B19 TiNi | DFT-r2SCAN | E$_{form}$: -0.4 eV per atom; vs observed: TiNi (phase not stated): formation enthalpy -16.05 kcal/mol, or -0.348 eV/atom (298 K)
Cs4BaU3O12 (Im-3) | DFT-r2SCAN | mean atomic volume: 18 Å3/atom
KMnF$_4$ (C2/m) | r²SCAN+U+rVV10 | calculated band gap: 2.5 eV
TlOCN (Ima2) | DFT-HSE06 | calculated minimum direct band gap: 3.46 eV
LaBi2O4I (P4/mmm) | r²SCAN+rVV10 | K$_0$: 71 GPa
Sr2CrVO6 (Fm-3m) | DFT-HSE06 | mean atomic volume: 11 Å3/atom
elpasolite Rb$_2$NaCrF$_6$ | DFT-PBE | E$_{form}$: -2.8 eV per atom
LaMn3V4O12 (Im-3) | DFT-r2SCAN | highest magnetic moment on any atom: 3.61 μB | saturation magnetic polarisation J$_s$: 1.13 T | modulus of the electron spin polarization P(E$_F$): 100 % | ferromagnetic stabilization energy relative to the lowest competing magnetic order: 13 meV per magnetic atom
U$_3$ZrN$_4$ (Pm-3m) | DFT-r2SCAN | crystal density: 12.82 g cm⁻³ | decomposition energy (negative if stable): 41 meV per atom | atomisation energy per atom: 6.77 eV per atom | density of states at the Fermi energy: 0.63 per eV per atom
Nb$_6$RhGe (Pm-3) | DFT-PBE | mean atomic volume: 17 Å3/atom
Tl$_2$MnPdF$_6$ (P4/mmm) | r²SCAN+U fit to orders, Monte Carlo | antiferromagnetic ordering temperature T_N by total-energy mapping: 507 K
HfZr$_2$O$_6$ (C2/m) | r²SCANh | mean atomic volume: 12 Å3/atom
Fe2O3 (R3m) | r²SCAN+U | E$_{form}$: -1.6 eV per atom; vs observed: Fe2O3 (α, R-3c): formation enthalpy -821.3 kJ/mol (298 K)
Be$_2$(BH$_4$)F$_3$ (P-1) | r²SCAN+rVV10 | calculated ΔE (lowest direct gap − fundamental gap, free-standing 1L): 0.00 eV | ionisation energy of a free-standing layer: 8.79 eV | vacuum level offset ΔE$_{vac}$ between the two sides of an isolated layer: 0.00 eV | calculated E$_g$(monolayer) − E$_g$(bulk): 0.16 eV | net magnetic moment per unit area of a freestanding monolayer: 0 μB per nm²
NaMnF3 (P1) | DFT-r2SCAN | crystal density: 3.42 g cm⁻³ | decomposition energy (negative if stable): 18 meV per atom | atomisation energy per atom: 4.31 eV per atom; vs observed: NaMnF3 (Pnma): density 3.48 g/cm³
Rb$_2$WI$_2$Br$_4$ (I4/mmm) | r²SCAN+U+rVV10 | mean atomic volume: 35 Å3/atom